DFT results

compound  functional  result
Se for Si in the film (site 10, with 7 Ti and 2 Si as neighbours) at a contact of amorphous Ti0.50Si0.50 on Si, sample 8  r²SCAN (VASP, relaxed)  segregation energy from the bulk -1.75 eV; shift of the electron barrier -0.0193 eV; volume added by the dopant 2.13 Å³
P for Si in plane 4 (site 1, with 2 Ge and 2 Si as neighbours) at a contact of amorphous Ti0.50(Si,Ge)0.50 on Si0.5Ge0.5, sample 14  PET-MAD (a learned potential, unrelaxed)  segregation energy from the bulk -0.0614 eV